DFT results

When the gas-phase dissociative electron attachment e⁻ + CHF2CF2CH2F → CHF2CFCH2F⁻ (as loosely held pieces) + F (parent molecule: 1,1,2,2,3-pentafluoropropane) is calculated with ωB97M-V//ωB97X-D3(BJ) (remark: not checked against measurements), the thermochemical onset at 0 K is 2.38 eV. We ran CCSD(T)//ωB97X-D3(BJ) on the gas-phase DEA channel Ta(SH)4 + e⁻ → Ta(SH)3⁻ (rearranged) + SH (remark: not checked against measurements) and found that its thermochemical onset at 0 K is 0.23 eV. When the gas-phase reaction e + ReCl3 → ReCl2 + Cl⁺ + 2e is calculated with ωB97M-V//ωB97X-D3(BJ) (remark: not checked against measurements), the thermochemical onset at 0 K is 16.31 eV. When the gas-phase dissociative electron attachment e⁻ + BCl2(dmp) → BCl(dmp)⁻ (as loosely held pieces) + Cl (dmp: 3-dimethylaminopropyl) is calculated with ωB97M-V//ωB97X-D3(BJ) (remark: not checked against measurements), the thermochemical onset at 0 K is 5.44 eV.